DFT results

formula & space group & case & method & result \\
\hline
Bi$_2$OS$_2$ & P4/nmm & ε$_{biax}$ = +3% in the (001) plane & rVV10 & strain energy per atom 19.65 meV/atom; half-trace of the in-plane stress tensor (compression negative) 4.418 GPa \\
La$_2$Pd$_2$Si & Immm & - & r²SCAN & EPC constant λ 0.295; 300 K electron mean free path 6.870 nm \\